Simulation summary

Calculations on H-adatom-decorated Hf_W in isolated 1L 2H-WS$_2$ with HSE06 (remark: the same atoms are lower as another defect; such sites, shapes and spins missed their lab check) yield a distance from the Hf atom to its nearest neighbour, S (charge -1) of 2.49 Å, a Bader charge of the Hf atom (charge -1) of 1.93 e, a distance from the H atom to its nearest neighbour, S (charge -1) of 1.35 Å, a height of the H atom above the sheet's outer atomic plane (charge -1) of 1.22 Å and a Bader charge of the H atom (charge -1) of 0.06 e.